DFT results

compound & symmetry & system & theory & remark & result & observed \\
\hline
ordered Sn₀.₂₅Ge₀.₁₈₇₅Si₀.₅₆₂₅ & Pm, No. 6 & Geᵢ⁰, 32-atom supercell, referenced to the pure elements & HSE06 & doubtful: it includes the strain energy of another functional's geometry & formation energy 3.8 eV & - \\
anticotunnite lithia & - & rubidium dopant on a lithium site (3-fold site), 1 of 32 replaced & HSE06 & - & calculated widest gap near the Fermi level 6.478 eV; calculated gap between filled and empty levels 6.478 eV & undoped Li2O (Fm-3m): band gap = 8.0 eV (single crystal) \\
Mg3Y2 & P4/mmm & (110) surface, 7.9 Å film & r²SCAN & - & mean distance to the nearest neighbour 3.205 Å; distance between the film's outermost nuclei 5.379 Å; shortest distance between two atoms 3.110 Å & - \\
(101)-oriented Y₆In₃O₂ surface & I4/mmm, No. 139 & 13.7 Å thick film & MS1 & - & density of states within about 0.2 eV of the Fermi level 0.609 states/eV per atom & - \\
ordered In₀.₂₅Ga₀.₇₅As₀.₂₅Sb₀.₇₅ & Cm, No. 8 & - & HSE06 & doubtful: it includes the strain energy of another functional's geometry & formation energy 0.0 eV per atom & - \\
Zr₂Co₂Sn & - & (100)-oriented film, thickness t ≈ 11 Å (ordered-cell indices) & HISS & - & calculated band gap 0.0 eV & - \\
MgV₂O₄ & I4₁/amd, No. 141 & Pd_{V}, substituted fraction x = 1/8 & PBEsol & - & density of states within about 0.4 eV of the Fermi level 0.556 states/eV per atom; spin polarisation near the Fermi level -5.60 %; net spin moment of the cell 1.074 μB; largest spin moment on one atom 1.338 μB & - \\
Mn₃Co₄Ga & I4/mmm, No. 139 & - & PBEsol & doubtful: it relaxed to a cell whose proportions differ from the given one's by over 8% & density of states within about 0.4 eV of the Fermi level 0.690 states/eV per atom; spin polarisation near the Fermi level 74.64 %; largest spin moment on one atom 2.863 μB & - \\
HfV₂WO₁₀ & P4, No. 75 & Oᵢ⁰, calculated in a cell of 28 atoms & PBEsol+U & - & calculated widest gap near the Fermi level 0.960 eV; calculated gap between filled and empty levels 0.960 eV & - \\
TiMo5PtAl & Pmm2 & - & MACE-MPA-0 (machine-learned potential) & - & shear modulus (Hill average) 92.74 GPa; Young's modulus (Hill average) 245.4 GPa; Poisson's ratio (Hill average) 0.323; longitudinal speed of sound in a polycrystal 5.982 km/s; transverse speed of sound in a polycrystal 3.057 km/s; elastic Debye temperature 407.4 K & - \\
(101̄0)-oriented ReB2-type ruthenium diboride surface & - & 10.0 Å thick film & HSE06 & - & work function 4.9 eV & - \\
YScAl₂N₄ & C2/m, No. 12 & V_{N}⁰ (next to 3 Al, 2 Sc and 1 Y), 32-atom supercell, referenced to the pure elements & SevenNet-l3i5 (machine-learned potential) & - & formation energy 4.1 eV & - \\